First-principles data

- amorphous As27Ge22Te51: r²SCAN+rVV10 (remark: a learned potential made the glass) harmonic heat capacity (100 K) 0.187 J/(g K), harmonic heat capacity (150 K) 0.215 J/(g K), harmonic heat capacity (200 K) 0.227 J/(g K), harmonic heat capacity (250 K) 0.234 J/(g K), harmonic heat capacity (300 K) 0.237 J/(g K), harmonic heat capacity (400 K) 0.241 J/(g K)
- non-crystalline Hf18.4Zr12.5Al5.9O48.7N14.6: r²SCAN+rVV10 (remark: a learned potential made the glass) harmonic heat capacity (100 K) 0.132 J/(g K), harmonic heat capacity (150 K) 0.202 J/(g K), harmonic heat capacity (200 K) 0.258 J/(g K), harmonic heat capacity (250 K) 0.301 J/(g K), harmonic heat capacity (300 K) 0.333 J/(g K), harmonic heat capacity (400 K) 0.374 J/(g K)
- non-crystalline gallium tin indium zinc oxide (Ga0.29Sn0.28In0.22Zn0.21O1.535): r²SCAN+rVV10 (remark: a learned potential made the glass) harmonic heat capacity (500 K) 0.485 J/(g K), harmonic heat capacity (600 K) 0.500 J/(g K)
- a-Fe-B-P-Zr (17 at.% B, 13 at.% P and 5 at.% Zr, balance Fe): DFT (r2SCAN) (remark: a learned potential made the glass) harmonic heat capacity (100 K) 0.238 J/(g K), harmonic heat capacity (150 K) 0.335 J/(g K), harmonic heat capacity (200 K) 0.394 J/(g K), harmonic heat capacity (250 K) 0.432 J/(g K), harmonic heat capacity (300 K) 0.457 J/(g K), harmonic heat capacity (400 K) 0.486 J/(g K)
- non-crystalline tantalum yttrium hafnium oxide (Ta0.58Y0.31Hf0.11O2.135): r²SCAN+rVV10 (remark: a learned potential made the glass) harmonic heat capacity (500 K) 0.373 J/(g K), harmonic heat capacity (600 K) 0.386 J/(g K)
- non-crystalline Se-Sb-As (31 at.% Sb and 13 at.% As, balance Se): r²SCAN+rVV10 (remark: a learned potential made the glass) harmonic heat capacity (100 K) 0.205 J/(g K), harmonic heat capacity (150 K) 0.236 J/(g K), harmonic heat capacity (200 K) 0.250 J/(g K), harmonic heat capacity (250 K) 0.258 J/(g K), harmonic heat capacity (300 K) 0.262 J/(g K), harmonic heat capacity (400 K) 0.266 J/(g K)
- non-crystalline Zr32.1Y4.4O48.9N14.6: r²SCAN+rVV10 (remark: a learned potential made the glass) harmonic heat capacity (100 K) 0.172 J/(g K), harmonic heat capacity (150 K) 0.271 J/(g K), harmonic heat capacity (200 K) 0.347 J/(g K), harmonic heat capacity (250 K) 0.402 J/(g K), harmonic heat capacity (300 K) 0.442 J/(g K), harmonic heat capacity (400 K) 0.492 J/(g K)
- non-crystalline tantalum niobium germanium oxide (Ta0.52Nb0.41Ge0.07O2.465): r²SCAN+rVV10 (remark: a learned potential made the glass) harmonic heat capacity (100 K) 0.154 J/(g K), harmonic heat capacity (150 K) 0.228 J/(g K), harmonic heat capacity (200 K) 0.285 J/(g K), harmonic heat capacity (250 K) 0.328 J/(g K), harmonic heat capacity (300 K) 0.360 J/(g K), harmonic heat capacity (400 K) 0.404 J/(g K)
- non-crystalline germanium zinc aluminum oxide (Ge0.5Zn0.4Al0.1O1.55): r²SCAN+rVV10 (remark: a learned potential made the glass) harmonic heat capacity (100 K) 0.221 J/(g K), harmonic heat capacity (150 K) 0.324 J/(g K), harmonic heat capacity (200 K) 0.404 J/(g K), harmonic heat capacity (250 K) 0.467 J/(g K), harmonic heat capacity (300 K) 0.515 J/(g K), harmonic heat capacity (400 K) 0.579 J/(g K)
- a-Fe-Co-Ta-B (27 at.% Co, 18 at.% Ta and 6 at.% B, balance Fe): DFT (r2SCAN) (remark: a learned potential made the glass) harmonic heat capacity (500 K) 0.313 J/(g K), harmonic heat capacity (600 K) 0.317 J/(g K)
- non-crystalline Hf19.3Ba9.3Si7Zr3.1O47.8N13.5: r²SCAN+rVV10 (remark: a learned potential made the glass) harmonic heat capacity (100 K) 0.140 J/(g K), harmonic heat capacity (150 K) 0.198 J/(g K), harmonic heat capacity (200 K) 0.243 J/(g K), harmonic heat capacity (250 K) 0.277 J/(g K), harmonic heat capacity (300 K) 0.303 J/(g K), harmonic heat capacity (400 K) 0.337 J/(g K)
- non-crystalline silicon aluminum oxide (Si0.54Al0.46O1.77): r²SCAN+rVV10 (remark: a learned potential made the glass) harmonic heat capacity (500 K) 0.990 J/(g K), harmonic heat capacity (600 K) 1.05 J/(g K)